{"compound": "atomic I adsorbed on N-terminated ε-TaN(10-11)", "method": "detailed balance with unit sticking on optB88-vdW//rev-vdW-DF2", "remark": "the same calculation in rev-vdW-DF2 missed its lab check on binding energies", "log10(k_d/s⁻¹) for desorption at 200 °C": -26.3, "log10(k_d/s⁻¹) for desorption at 300 °C": -19.2, "log10(k_d/s⁻¹) for desorption at 400 °C": -14.3}
{"compound": "aqueous reaction that forms 2 mol of Ti(OH)₄ from 1 mol each of H₂O and Ti(OH)₃(OTi(OH)₃)", "system": "1 molar in pure water, molecules treated as undissociated, explicit solvent omitted", "method": "PBE0-D3(BJ)/SMD//B3LYP-D4", "remark": "checked against only a few measurements", "reaction free energy at 25 °C [kJ mol⁻¹]": 14.3}
{"compound": "B on S's site in free-standing monolayer 1T-HfS2", "method": "HSE06", "remark": "such values missed their lab check", "double donor level (2+/1+) above E_v [eV]": 0.77, "double donor level (2+/1+) below E_c [eV]": 1.41, "Fermi-level position of the +2/+1 charge-state transition, with the vacuum level as zero [eV]": -6.29}
{"compound": "the gas-phase dissociative ionization e⁻ + CF3OH → CF2OH⁺ + F + 2 e⁻", "system": "parent molecule: trifluoromethanol", "method": "ωB97M-V//ωB97X-D3(BJ)", "thermochemical threshold at 0 K [eV]": 13.18}
{"compound": "second transition state in the aqueous cleavage of the Si-O bond of SiF3-OSi(CH3)3 (a cluster model of a silylated oxide or low-k film) by HF2⁻", "system": "3 further explicit waters, etchant at 1 mol/L, associative path; at this point: Si-F forms and 4 H transfers", "method": "B3LYP-D4/C-PCM", "Si-O bond distance (bond to the leaving group) [Å]": 1.693, "imaginary frequency magnitude [cm⁻¹]": 52, "silicon–fluorine separation along the forming bond [Å]": 2.383, "angle between the incoming and leaving groups at the reaction center [°]": 82}
{"compound": "atomic H adsorbed on Mo/N-terminated β-Mo2N(001)", "method": "rev-vdW-DF2", "remark": "this method missed its lab check", "formation energy referenced to gas-phase H₂ [eV]": -0.47}
{"compound": "gas-phase electron-impact dissociative ionization Si(CF₃) + e⁻ → Si⁺ + CF₃ + 2e⁻", "method": "PBE0-D3(BJ)//ωB97X-D3(BJ)", "remark": "not checked against measurements", "thermochemical threshold at 0 K [eV]": 10.91}
{"compound": "the gas-phase ion-pair formation e⁻ + AlHFCl → AlHF⁺ + Cl⁻ + e⁻", "method": "PBE0-D3(BJ)//ωB97X-D3(BJ)", "remark": "not checked against measurements", "thermochemical threshold at 0 K [eV]": 9.30}
{"compound": "A-type lanthanum oxide", "system": "Hᵢ defect, net magnetization 1 μB (q = 0), 0 μB (q = -1), metastable geometry for q = 0", "method": "DD-r²SCAN", "remark": "one charge is never the lowest (negative U)", "configuration-coordinate difference ΔQ between the q = 0 and q = -1 equilibrium geometries [amu^½ Å]": 3.36, "largest atom displacement on changing charge state, 0/-1 [Å]": 0.10}
{"compound": "t-ZrO₂ (100) slab in vacuum (P42/nmc, 8 cation layers)", "system": "top and bottom surfaces each with 4 H₂O added per 37 Å², Miller indices of the 3.6 × 3.6 × 5.2 Å cell", "method": "LDA on r²SCAN+rVV10 geometries", "remark": "the same calculation in r2SCAN+rVV10 missed its lab check", "γ_surf (mean of both faces, relative to the crystal and free H2O at 0 K) [J/m^2]": -0.9}
{"compound": "2H-WSe2", "space_group": "P63/mmc", "system": "Br on Se's site, with the pure elements as reservoirs", "method": "rev-vdW-DF2 with HSE06 band edges", "remark": "not checked against measurements", "defect formation energy E^f for a mid-gap Fermi level [eV]": 1.32, "ground-state defect charge for E_F − E_V = E_g/2 [e]": 1}
{"compound": "aqueous species MoO₂(C₂O₄)₂²⁻", "system": "octahedral, singlet, ligand bound by 4 carboxyl O; ligand, in any protonation state: oxalate", "method": "B3LYP-D4/C-PCM with 12 explicit outer waters", "mean Mo–O_carboxyl distance [Å]": 2.120, "mean distance from molybdenum to its oxo oxygen atoms [Å]": 1.700, "number of solute–H···OH₂ hydrogen bonds to the outer waters": 0.00, "count of accepted hydrogen bonds from outer-sphere water": 9}
{"compound": "amorphous Ga2O3", "system": "hydroxyl's O at interstitial H (charge +1)", "method": "r²SCAN ΔSCF", "remark": "a learned potential made the glass; without the cell's charged background, about 0.2 eV higher per unit of positive charge; some sites include a lasting rearrangement of the glass", "avg. ΔBE(O 1s) (16 sites, vs. mean O BE of the defect-free film) [eV]": 1.37, "minimum ΔE_B(O 1s) over 16 sites, referenced to the mean for O in the defect-free film [eV]": 0.75, "XPS binding-energy shift of O 1s from the oxygen average in the defect-free film (highest value among 16 sites) [eV]": 1.91}
{"compound": "molybdenum disilicide (MoSi₂)", "space_group": "I4/mmm", "system": "Clᵢ defect", "method": "PBEsol", "remark": "not checked against measurements; may not be converged with the cell's size", "relative formation energy of Cl (most stable site = 0) under extreme Mo-rich conditions, at which a native defect forms at no energy cost [eV]": 5.99, "relative formation energy of Cl (most stable site = 0) under extreme Si-rich conditions, at which a native defect forms at no energy cost [eV]": 5.48, "defect formation energy relative to the lowest-energy Cl site, with chemical potentials halfway between their extremes [eV]": 4.55}
{"compound": "isolated neutral Si–Xe atom pair", "system": "most stable electronic state found, E = 0 for the dissociated atoms", "method": "scalar-relativistic PBE0", "remark": "not checked against measurements", "interatomic potential at 2 Å [eV]": 3.564, "interatomic potential at 2.2 Å [eV]": 1.462, "interatomic potential at 2.4 Å [eV]": 0.486, "interatomic potential at 2.6 Å [eV]": 0.056, "interatomic potential at 2.8 Å [eV]": -0.110}
{"compound": "a-Si₃N₄ with 4.3 NH₂/nm² and 4.3 NH/nm²", "system": "reaction N-H* + MoO2Cl2 → N-MoO2Cl* + HCl at a full inhibitor layer of phenol (bound by phenol → C6H5O* + H*; 1.7 per nm²), in-plane cell area 1.16 nm²", "method": "r²SCAN+rVV10", "remark": "one patch of a glass that a learned potential made; the slab has a lower form", "interatomic distance between the reacting molybdenum and nitrogen atoms at the transition state [Å]": 2.01, "interatomic distance between the reacting nitrogen and hydrogen atoms at the transition state [Å]": 1.40, "interatomic distance between the reacting molybdenum and chlorine atoms at the transition state [Å]": 3.27, "interatomic distance between the reacting hydrogen and chlorine atoms at the transition state [Å]": 1.50}
{"compound": "substitutional Si at the Al site 4.2 Å below the Al/Ru-terminated RuAl(110) surface", "method": "BEEF-vdW on rescaled rev-vdW-DF2 geometries", "remark": "the same calculation in rev-vdW-DF2 missed its lab check on pure metals", "substitutional energy of Si at the Al site (μ_Si and μ_Al from the pure solids) [eV]": -0.33}
{"compound": "gas-phase dissociation SnMe(NMe2)3 → Sn(NMe2)3 + CH3", "method": "ωB97M-V//ωB97X-D3(BJ)", "remark": "not checked against measurements", "bond dissociation energy (BDE) at 0 K [eV]": 2.73}
{"compound": "amorphous multicomponent oxide with In, Ga and Zn cations in a mole ratio of 2:1:1", "system": "O atom (bonded to 4 In; 3.63 Å from the defect) at an O vacancy holding one H (charge +1; as H on metal; the missing O was bonded to 1 In and 2 Ga; nearest metals Ga at 1.8 Å, In at 2.0 Å, Ga at 2.7 Å, Zn at 3.2 Å and In at 3.3 Å)", "method": "LAK on r²SCAN geometries", "remark": "such values missed their lab check; a learned potential made the glass", "oxygen-17 quadrupolar coupling C_Q [MHz]": -2.37}
{"compound": "Ir(CH₂CHCH₂)(CO)₃(a) → Ir(CH₂CCH₂)(CO)₃(a) + H(a) on the Ir(111) facet", "method": "r²SCAN+rVV10//rev-vdW-DF2", "remark": "the same calculation in rev-vdW-DF2 missed its lab check; the barrier may be far too high, as the path may not begin at the reactant's lowest pose; it probably has a faster way to split", "saddle-point energy with respect to the gaseous reactant [eV]": -4.17}
{"compound": "m-HfO₂ (110) slab in vacuum (P21/c, 8 cation layers)", "system": "bare 2×1 slab", "method": "one-shot HSE06 on r²SCAN+rVV10 orbitals and geometries", "remark": "not checked against measurements", "γ_surf (mean of both faces) [J/m^2]": 1.5, "total energy relative to the bulk m-phase (P21/c) [meV per cation]": 447.7}
{"compound": "bixbyite indium oxide", "system": "V_In defect, 6-fold O-coordinated In site, mean distance 2.19 Å, total magnetic moment 3 μB for q = +2 and 2 μB for q = +1", "method": "DD-r²SCAN", "remark": "the same atoms are lower as another defect; the spin is unsure; such values missed their lab check", "Franck–Condon energy E_FC in final charge state +2, from the ground-state geometry of initial charge state +1 [eV]": 1.06, "Huang-Rhys parameter for charge state +2, from the relaxed geometry of charge state +1": 33, "1D effective phonon energy ħΩ, charge +2, +2/+1 CCD [meV]": 28, "Franck–Condon energy E_FC in final charge state +1, from the ground-state geometry of initial charge state +2 [eV]": 1.17, "Huang-Rhys parameter for charge state +1, from the relaxed geometry of charge state +2": 33, "1D effective phonon energy ħΩ, charge +1, +2/+1 CCD [meV]": 31}
{"compound": "clean (0001) surface of ruthenium", "system": "RuO4 adsorbed on a full inhibitor layer of C6H6 (bound by C6H6 → C6H6*; 2.5 per nm²), in-plane cell area 1.57 nm²", "method": "r²SCAN+rVV10", "remark": "not checked against measurements", "ΔE_ads for the molecularly adsorbed state (negative = stable) [eV]": -2.21}
{"compound": "O at the Rh Σ3 (111)[11̄0] symmetric tilt GB (fcc)", "system": "areal solute density 1/0.75 nm⁻²", "method": "RPBE", "remark": "only its sign in r2SCAN was checked against measurements", "change in ideal work of separation per segregant atom, Rice-Wang thermodynamic model, segregant at its most favourable site on either fracture surface (negative if embrittling) [eV]": -3.23}
{"compound": "gas-phase dissociative electron attachment e⁻ + SiCl2(OMe) → SiCl(OMe) + Cl⁻", "method": "r²SCAN-D4//ωB97X-D3(BJ)", "remark": "not checked against measurements", "thermochemical threshold at 0 K [eV]": -0.57}
{"compound": "amorphous In-Ga oxide (In:Ga = 2:1)", "system": "In atom (bonded to 7 O at 2.17 to 2.42 Å), defect-free, quenched sample 2", "method": "r²SCAN with semicore states", "remark": "such values missed their lab check, which had only other elements; a learned potential made the glass", "¹¹⁵In quadrupole coupling C_Q (eQV_zz/h) [MHz]": -192}
{"compound": "isolated Bi atom on defective free-standing ML 1T-PtSe₂ (one V_Se, upper Se sublayer)", "system": "adatom binding site reached from the lower side", "method": "r²SCAN+rVV10", "remark": "this method missed its lab check", "vertical displacement from the sheet midplane, upward positive [Å]": -2.60}
{"compound": "rutile TiO2", "space_group": "P42/mnm", "system": "F on O's site, charge 0, spin 1/2, about Cs symmetry, nucleus: Ti with 6 O at 1.88 to 2.01 Å, 2.84 Å from the atom with the most spin", "method": "PBEsol on HSE06 geometries", "Voronoi atomic spin population ρ [electrons]": 0.154}
{"compound": "α-cristobalite SiO2(101) with 4.9 single silanols per nm²", "system": "O atom (in Cl3HHfLaO2; bonded to Hf and La) of the adsorbed product of the step La-O-H* + HfCl4 → La-O-HfCl3* + HCl (earlier: LaCp3 binds at O-H and loses Cp as CpH, then H2O replaces the grafted group's Cp with OH, releasing CpH (twice)), coverage 0.61 per nm²", "method": "PBEsol ΔSCF on r²SCAN+rVV10 geometries", "remark": "its lab check passed, but had no case like this; the product may have lower forms", "O 1s BE (vs. E_vac of the adsorbate-free surface, one-point calibration to experiment) [eV]": 535.55, "O 1s chemical shift referenced to the substrate's own O 1s line [eV]": -2.40}
{"compound": "non-crystalline In-Zn oxide of metal composition In:Zn = 1:3", "system": "In atom (bonded to 6 O; 3.08 Å from the defect) at interstitial H (charge -1; as H on metal; nearest metals In at 2.0 Å, In at 2.1 Å, Zn at 2.4 Å, Zn at 2.6 Å and Zn at 2.7 Å)", "method": "HSE06 on r²SCAN geometries", "remark": "such values missed their lab check, which had only other elements; a learned potential made the glass; usually not the lowest form at this charge", "¹¹⁵In quadrupole coupling C_Q (eQV_zz/h) [MHz]": -71}
{"compound": "amorphous In-Ga oxide (In:Ga = 1:2)", "system": "In atom (neighbours O at 2.08, 2.13, 2.17, 2.18, 2.25 and 2.36 Å; nearest metal Ga at 2.98 Å; 6.02 Å from the defect) at an O vacancy holding one H (charge 0; as H on metal; the missing O was bonded to 2 In and 1 Ga; nearest metals Ga at 1.6 Å, In at 2.2 Å, In at 2.7 Å, Ga at 3.1 Å and Ga at 3.4 Å)", "method": "r2SCAN", "remark": "not checked against measurements; a learned potential made the glass; this method's Ga and In couplings were 30 to 70% too small in two measured radicals; the isotropic part lacks core polarization; this form is never the stable one in HSE06", "¹¹⁵In isotropic hyperfine coupling constant [MHz]": 275, "¹¹⁵In A-tensor principal value (smallest by absolute value) [MHz]": 268, "intermediate-magnitude principal value of the ¹¹⁵In hyperfine tensor [MHz]": 269, "¹¹⁵In hyperfine interaction along the principal axis of strongest coupling [MHz]": 289}
{"compound": "wurtzite-type AlN with indium substituted on 8.33% of the cation sites", "system": "(0001) thin film, in-plane biaxial strain -3%, one Al₄₄In₄N₄₈ quasirandom supercell, homogeneous ferroelectric switching along the path through the planar h-BN-like configuration", "method": "LDA", "remark": "the same calculation in r2SCAN+rVV10 missed its lab check; real films switch at far lower fields", "theoretical intrinsic coercivity from the steepest slope of the polarization-reversal path, forward [MV/cm]": 56.2, "intrinsic coercive field for backward switching, from the steepest slope of the energy path [MV/cm]": 55.8}